compound & symmetry & system & theory & remark & transition level above valence band (+3/+1) [eV] & transition level below conduction band (+3/+1) [eV] & transition level above valence band (+1/-1) [eV] & transition level below conduction band (+1/-1) [eV] \\
\hline
rhombohedral AlAsSeZn & R3m & arsenic vacancy & HSE & further charges may be stable & 0.62 & 1.80 & 1.25 & 1.17 \\